DFT results

unsupported (110) nanosheet comprising 8 cationic layers of m-HfO$_{2}$ (P21/c), at +3% biaxial strain, bare by r²SCAN+rVV10 (remark: not checked against measurements) -> effective CN in cation plane 1, numbered from the surface inward and averaged over both faces 5.2, effective CN in cation plane 2, numbered from the surface inward and averaged over both faces 6.3, effective CN in cation plane 3, numbered from the surface inward and averaged over both faces 6.5, effective CN in cation plane 4, numbered from the surface inward and averaged over both faces 6.6
amorphous oxide with a metal composition of In:Ga:Zn = 10:1:1, In atom (bonded to 6 O; 3.39 Å from the defect) at interstitial H (charge +1; as a hydroxyl; nearest metals In at 2.5 Å, In at 2.7 Å, Ga at 2.7 Å, In at 2.8 Å and In at 2.9 Å) by r²SCAN (remark: not checked against measurements; a learned potential made the glass; includes a lasting rearrangement of the glass; without the cell's charged background, about 0.2 eV higher per unit of positive charge; with the core hole its sign may differ) -> initial-state In 1s binding energy relative to the average for indium in the defect-free film -0.09 eV, initial-state ΔBE(In 1s) vs. the same atom without the defect 0.18 eV
pristine Ru(0001), tricarbonyl(2,3-dimethylbutadiene)ruthenium adsorbed on a full inhibitor layer of acetylacetone (enol) (bound by Hacac → C5H7O2* + ½ H2; 2.5 per nm²), less one molecule per cell,, 1.57 nm² cell, gas at 10 Pa by transition-state theory on rev-vdW-DF2//r²SCAN+rVV10 (remark: not checked against measurements; it binds more strongly between the inhibitors; the inhibitors move aside, over an unknown barrier; with estimated vibrations) -> log10 of the equilibrium fractional coverage by the intact molecule at 250 °C, ignoring reactions -9.4
gaseous IrH(acac)Cl, acac: acetylacetonate by ωB97M-V//ωB97X-D3(BJ) -> spin multiplicity of the ground state 1
Si-I, Ir$_{Si}$ center, charge 0, spin 1/2, about C3v symmetry, nucleus: Si with 4 Si at 2.35 to 2.36 Å, 6.01 Å from the atom with the most spin, mean of 3 alike by r²SCAN on HSE06 geometries -> ∫(ρ↑ − ρ↓) dV over the atom's Voronoi cell 0.019 electrons
amorphous Al$_{2}$O$_{3}$ film surface with an areal OH density of 7.2/nm², reaction O-H* + Mo(MeCp)(CO)2(NO) → O-Mo(CO)2(NO)* + MeCpH (Mo(MeCp)(CO)2(NO) = dicarbonyl(methylcyclopentadienyl)(nitrosyl)molybdenum) at a full inhibitor layer of aniline (bound by aniline + OH* → C6H6N* + H2O; 4.5 per nm²), 1.11 nm² cell by rev-vdW-DF2//r²SCAN+rVV10 (remark: not checked against measurements; from a constrained structure, not a true saddle; one patch of a glass that a learned potential made; the slab has a lower form) -> transition-state energy referenced to the reactants at infinite separation 7.23 eV, barrier height measured from the adsorbed state 7.75 eV, ΔE$_{TS}$ = E$_{TS}$(with inhibitor) − E$_{TS}$(without inhibitor), best site on each surface 6.92 eV
pseudomorphic Pb overlayer on Zr(0001) by GGA-PBEsol (remark: the same calculation in r2SCAN+rVV10 missed its lab check on wetting; the program warned about an electronic state) -> average energy per atom to desorb the whole first monolayer as free atoms 4.12 eV
rutile GeO$_{2}$ in P4$_{2}$/mnm, #136, V$_{Ge}$ center, charge -3, spin 1/2, about C1 symmetry, nucleus: O with 3 Ge at 1.87 to 1.91 Å, 2.67 Å from the atom with the most spin by PBEsol on HSE06 geometries -> isotropic hyperfine parameter a for ¹⁷O 0.12 MHz, ¹⁷O anisotropic hfi parameter (A∥ − a)/2 -4.38 MHz, e²qQ/h for ¹⁷O 7.13 MHz, ∫(ρ↑ − ρ↓) dV over the atom's Voronoi cell 0.024 electrons
isolated neutral Sb–Ir atom pair, lowest electronic state found, relative to the separate atoms by scalar-relativistic LDA (remark: not checked against measurements; lacks spin-orbit coupling, which matters here) -> V(r = 1.1 Å) 195.1 eV, V(r = 1.2 Å) 124.7 eV, V(r = 1.3 Å) 79.50 eV, V(r = 1.4 Å) 49.13 eV, V(r = 1.5 Å) 28.89 eV, V(r = 1.6 Å) 15.73 eV
wurtzite GaN with Lu on 33.3% of the cation sites, stress-free, one quasi-random Ga32Lu16N48 cell, uniform polarization reversal through the layered hexagonal structure by r²SCAN+rVV10 -> volume per cation site (TS) 24.92 Å3, axial ratio c/a at the transition state 1.335, calculated band gap (at the transition state) 1.5 eV
zinc-blende AlP in F$\bar{4}$3m, #216, H$_{i}$ center, charge +1, no free-carrier scattering by HSE06 (partly with r²SCAN force constants) + T-matrix and Boltzmann transport (remark: the same calculation in r2SCAN missed its lab check on dopants that give free carriers; the defect's scattering is probably a little low; rough, as an atom is too loosely held to be harmonic) -> 300 K lattice thermal conductivity at a defect density of 1E17 cm-3 105 W m⁻¹ K⁻¹, lattice thermal conductivity at 300 K for a defect concentration of 1 × 10¹⁸ cm⁻³ 101 W m⁻¹ K⁻¹, lattice heat conductivity for 1 × 10¹⁹ defects per cubic centimeter at 300 K 82.1 W m⁻¹ K⁻¹, lattice thermal conductivity at 300 K for a defect concentration of 1 × 10²⁰ cm⁻³ 43.1 W m⁻¹ K⁻¹, κ$_{L}$ at 300 K with 1 × 10²¹ defects/cm³ 13.2 W m⁻¹ K⁻¹
InH(NH$_{3}$)(g) dissociating to InH(g) and NH$_{3}$(g) by ωB97M-V//ωB97X-D3(BJ) (remark: not checked against measurements) -> BDE(0 K) 0.36 eV
OH-covered a-InGaZnO$_{4}$ with 6.9 OH nm⁻², reaction O-H* + Si2Cl6 → O-Si(SiCl3)Cl2* + HCl (first ligand exchange; SiCl3 = trichlorosilyl), 1.16 nm² cell by transition-state theory on ωB97M-V//r²SCAN+rVV10 (remark: r2SCAN+rVV10 missed its lab check on barriers; a barrierless path may exist; a more strongly bound state lies off this path; one patch of a glass that a learned potential made; the products lie above the transition state) -> log10 k (s⁻¹) for barrier crossing from the adsorbed state, 100 °C 7.3, log10 k (s⁻¹) for barrier crossing from the adsorbed state, 200 °C 8.4, log10 k (s⁻¹) for barrier crossing from the adsorbed state, 300 °C 9.1, log10 k (s⁻¹) for barrier crossing from the adsorbed state, 400 °C 9.6
overall ALD reaction MoBr$_{4}$(g) + 2 HCHO(g) → Mo(s) + 2 CO(g) + 4 HBr(g) by ωB97M(2) with measured sublimation enthalpies (remark: the same calculation in ωB97M-V missed its lab check) -> reaction enthalpy ΔH at T = 298 K 0.14 eV
amorphous SiO2 with 4.1 OH per nm², adsorbed product of the step (O)2Hf(NEtMe)2* + H2O → (O)2Hf(NEtMe)(OH)* + HNEtMe (earlier: Hf(NEtMe)4 binds at O-H and loses NEtMe as HNEtMe, then the grafted group loses NEtMe as HNEtMe to another O-H), coverage 0.69 per nm² by r²SCAN on r²SCAN+rVV10 geometries (remark: one small patch, and a learned potential made the glass; the surface is metastable, as it has a lower form; the product may have lower forms) -> change in the vacuum energy level from the adsorbate-free to the adsorbate-covered surface -0.29 eV
reaction acac* + HI* → Hacac* + I* on Rh(111), Hacac: acetylacetone (enol), acac: acetylacetonate by optB88-vdW//rev-vdW-DF2 (remark: not checked against measurements) -> reaction energy with each species adsorbed separately -1.82 eV
hydroxylated wurtzite ZnO(0001) with a bridging OH density of 5.6 × 10¹⁴ cm⁻², surface Zn atom (bonded to 3 O, and to O of the adsorbate; 1.4 Å below the adsorbate-free surface's top heavy atom) beside the adsorbed product of the step OH* + CF3COOH → O2CCF3* + H2O, coverage 0.92 per nm² by r²SCAN on r²SCAN+rVV10 geometries (remark: the slab has an unscreened polarization field; the product may have lower forms) -> ground-state partial charge on Zn from Bader analysis 1.29 e, Q$_{Bader}$ of Zn (final state, incl. core-hole charge) 1.89 e
all-amorphous ZrO$_{2}$-on-Al$_{2}$O$_{3}$ stack, O atom (bonded to 4 Zr at 2.10 to 2.43 Å; 1.1 Å into the amorphous ZrO2 from the interface) in a stack by r²SCAN ΔSCF on HSE06 geometries (remark: atoms' shifts narrowly missed their lab check; one small model of the interface) -> E$_{B}$ − ⟨E$_{B}$⟩ for O 1s (average taken inside the amorphous ZrO$_{2}$) 0.55 eV
4H-SiC in P63mc, C on Si's site, 4H polytype, charge 0, C3v symmetry, local vibrational mode: the 3rd highest of 3, mainly a stretch of C-C, in a phonon gap by r²SCAN (remark: its lab check passed, but had no case like this) -> harmonic wavenumber 680 cm-1, harmonic wavenumber ν̃ with the defect's carbon-12 atom replaced by carbon-13 677 cm-1, harmonic LVM frequency ω with ¹³C instead of ¹²C at one neighbour 1.69 Å from the defect C atom 666 cm-1
solid Co(C8H12)(C9H7) (C8H12 has SMILES CC1=C(C)C(C)=C1C, C9H7 has SMILES c1cc[c-]2cccc2c1), molecular crystal, space group P21, 2 formula units per primitive cell by r²SCAN+rVV10//rev-vdW-DF2 (remark: the same calculation in rev-vdW-DF2 missed its lab check on differences between like compounds; melting and decomposition are ignored; a very soft mode may overstate the entropy and pressure) -> log10 of the vapor pressure in Pa at 25 °C -1.6, log10 of the vapor pressure in Pa at 75 °C 1.0, log10 of the vapor pressure in Pa at 125 °C 2.9, sublimation temperature T$_{sub}$ at a vapour pressure of 1 mmHg 376 K
wurtzite AlN with Ca on 8.33% of the cation sites and Zr on 8.33% of the cation sites, stress-free, one quasi-random Al40Ca4Zr4N48 cell by GGA-PBEsol -> c-axis longitudinal speed of sound under open-circuit conditions 9.19 km s⁻¹
β-Ga$_{2}$O$_{3}$ in C2/m, #12, In$_{Ga}$-Ga$_{i}$ pair, charge +1, on the Ga site with 6 O at 1.94 to 2.07 Å, atom: In with 6 O at 2.09 to 2.22 Å, part of the defect by HSE06 ΔSCF on r²SCAN geometries (remark: such values missed their lab check, which had only other elements) -> In 3d BE shift referenced to the indium-on-gallium defect with charge 0 0.36 eV
cubic BAs in F$\bar{4}$3m, #216, Sb$_{B}$ center, neutral, 1e20 defects/cm³ by r²SCAN + T-matrix and Boltzmann transport (remark: this method missed its lab check; rough, as its electronic state depends on the k-points; rough, as an atom is too loosely held to be harmonic) -> κ$_{L}$ (300 K, boundary MFP 20 nm) 16.9 W m⁻¹ K⁻¹, κ$_{L}$ (300 K, boundary MFP 100 nm) 38.7 W m⁻¹ K⁻¹, κ$_{L}$ (300 K, boundary MFP 1000 nm) 60.8 W m⁻¹ K⁻¹
amorphous In-Ga-Zn oxide (In:Ga:Zn = 1:1:4), O atom (neighbours Ga at 1.90 Å (which has 3 O), In at 2.10 Å (4 O), In at 2.20 Å (6 O), Zn at 2.24 Å (4 O); 2.75 Å from the defect) at an O vacancy (charge +1; the missing O was bonded to 1 In, 1 Ga and 1 Zn; nearest metals Ga at 1.7 Å, In at 2.1 Å, Zn at 2.4 Å, In at 3.5 Å and In at 3.5 Å) by HSE06 on r²SCAN geometries (remark: a learned potential made the glass; it may ionize in a larger cell; this form is never the stable one in HSE06) -> spin-up minus spin-down s-electron count in the atomic PAW sphere 0.006 electrons, p component of the local spin magnetization in the PAW sphere 0.035 electrons
Si–Si oxidation reaction between the HO$_{2}$⁻ anion and the Si(OH)$_{3}$–SiH$_{3}$ molecular cluster model of silicon in water, 1 further explicit water, etchant at 1 mol/L, multistep oxidation by ωB97M-V/SMD//B3LYP-D4 (remark: this method missed its lab check; with so few waters the separated reactants lie too high, so the etchant seems too reactive) -> Gibbs energy change ΔG for forming the prereaction complex from the separated reactants at 25 °C -13.6 kJ mol⁻¹, Gibbs energy of activation Δ‡G for TS1 measured from the isolated reactants (formation of the Si-O bond, 25 °C) 5.3 kJ mol⁻¹, ΔG(separated reactants → intermediate adduct) at 25 °C -9.9 kJ mol⁻¹, Gibbs free energy of TS2 (Si–O formation, Si–Si and O–O cleavage, H transfer) relative to the separated reactants at 25 °C 15.1 kJ mol⁻¹, Gibbs energy ΔG of the post-reactive complex relative to the reactants at infinite separation (25 °C) -557.1 kJ mol⁻¹
the aqueous equilibrium [Sr(H2O)9]²⁺ + SO4²⁻ ⇌ [Sr(SO4)(H2O)7] + 2 H2O, ligand, in any protonation state: sulfate by r²SCAN-D4/SMD//B3LYP-D4 with no outer waters (remark: the same calculation in ωB97M-V/SMD missed its lab check; the method's mean absolute error on like measurements is 8.8 log units) -> log₁₀ K$_{bind}$ (25 °C) 7.3
Ag in Fm$\bar{3}$m, #225, free-standing [110] nanowire (d = 1.03 nm), 14 atoms per repeat, 300 K, current along the wire by r²SCAN (remark: not checked against measurements) -> ballistic Landauer conductance at μ − E$_{F}$ = -0.2 eV 9.97 G₀, ballistic Landauer conductance at μ − E$_{F}$ = -0.1 eV 9.99 G₀, ballistic Landauer conductance at μ − E$_{F}$ = +0.1 eV 10.0 G₀, ballistic Landauer conductance at μ − E$_{F}$ = +0.2 eV 10.3 G₀
thermal ALD of Al3Ta on Al-terminated Al3Ta(110) from TaI5, then Al(CH3)3, then H2, doses: 10 Pa for 2 s then 100 Pa for 10 s then 100 Pa for 10 s, with 5 s purges by a mean-field microkinetic model on r²SCAN+rVV10//rev-vdW-DF2 (worse than guessing on published processes) (remark: this model missed its lab check; growth from the precursor alone may be false; saturation is unsure, as dense layers rebuild the surface; the cycles deposit an excess of the co-reactant's metal, off the film's composition, with solid C favoured; the amount may depend on the film's assumed reach; the co-reactant alone keeps depositing its own metal) -> net GPC (Al, 400 °C) 60 atoms/nm², net GPC (Ta, 400 °C) 4.8 atoms/nm²
amorphous oxide with a metal composition of In:Ga:Zn = 1:1:2, In atom (bonded to 5 O; 2.53 Å from the defect) at interstitial H (charge -1; as a hydroxyl; nearest metals In at 2.5 Å, In at 2.6 Å, In at 2.8 Å, Zn at 2.8 Å and Ga at 3.0 Å) by r²SCAN (remark: not checked against measurements; a learned potential made the glass; metals trap two of the electrons, and in HSE06 such forms are almost never as stable as charge +1; includes a lasting rearrangement of the glass; without the cell's charged background, about 0.2 eV higher per unit of positive charge; with the core hole its sign may differ) -> initial-state In 1s binding energy relative to the average for indium in the defect-free film 0.04 eV, initial-state ΔBE(In 1s) vs. the same atom without the defect 0.17 eV
MoO$_{2}$ bound to the silicon-terminated (10$\bar{1}$1) face of hexagonal-phase MoSi$_{2}$ by detailed balance with unit sticking on optB88-vdW//rev-vdW-DF2 (remark: the same calculation in rev-vdW-DF2 missed its lab check on binding energies) -> log10 of the desorption rate constant in s⁻¹ at 200 °C -44.6, log10 of the desorption rate constant in s⁻¹ at 300 °C -33.5, log10 of the desorption rate constant in s⁻¹ at 400 °C -25.8
polar orthorhombic (space group No. 29) ZrO$_{2}$ co-substituted with La (3.12% of cation sites) and Ga (3.12% of cation sites) plus compensating O-site vacancies (1.56% of O sites), stress-free, one quasi-random Zr30LaGaO63 cell, uniform polarization reversal with the polar and spacer layers swapping roles by HSE06 on r²SCAN+rVV10 geometries (remark: not checked against measurements) -> activation barrier for ferroelectric switching 27.0 meV per formula unit
ZrSi$_{2}$ in Cmcm, #63, Zr randomly substituted for Si, 5.9 per 100 lattice sites, or 9% of the Si sites by GGA-PBEsol (remark: the lattice partly rebuilt itself on relaxing) -> rms displacement u$_{rms}$ of atoms from their lattice sites 0.31 angstrom, largest principal strain against the perfect crystal at equal volume (in any cell, uncertain by up to 2 points) 2.8 %